Calculated properties

(Al, F) co-doped rutile TiO₂ with 1 Al replacing Ti and 1 F replacing O in 8 formula units, most stable configuration found, cell and ions fully relaxed, Cm symmetry, ideal rutile axes (a ≤ b) | PBEsol on r2SCAN+rVV10 geometries (remark: not checked against measurements) | mean Born effective charge of Al along a: 3.59 e | mean Born effective charge of Al along b: 3.59 e | mean Born effective charge of Al along c: 3.85 e | mean Born effective charge of Ti along a: 5.77 e | mean Born effective charge of Ti along b: 5.77 e | mean Born effective charge of Ti along c: 6.90 e
4H-silicon carbide (P6₃mc), complex formed by a Mg-for-Si substitution and a vacancy on the C sublattice (MgSi–VC), 4H polytype, charge +1, spin 1/2, on the hexagonal site of Si and the quasi-cubic site of C, about C1 symmetry, nucleus: C with 4 Si at 1.88 to 1.89 Å, 2.91 Å from the atom with the most spin, the 2nd highest in isotropic coupling's size of 3 such | HSE06 | principal ¹³C hyperfine value (smallest in size): 7.12 MHz | principal ¹³C hyperfine value (middle in size): 7.41 MHz | principal ¹³C hyperfine value (largest in size): 22.3 MHz | core-polarization part of the isotropic ¹³C hyperfine coupling: -5.31 MHz
interstitial H in amorphous In-Ga oxide (In:Ga = 1:1), Fermi level at the conduction band minimum, against ½H2 | DD-PBE0 (remark: a learned potential made the glass; not checked against measurements) | standard deviation over sites of the formation energy (charge +1): 0.25 eV | standard deviation over sites of the formation energy (charge -1, counting only the hydride at -1): 0.23 eV
Br⁻ formation from gaseous InClBr₂ by electron-induced ion-pair dissociation, leaving InClBr⁺ | PBE0-D3(BJ)//ωB97X-D3(BJ) (remark: not checked against measurements) | thermochemical threshold energy at 0 K: 7.84 eV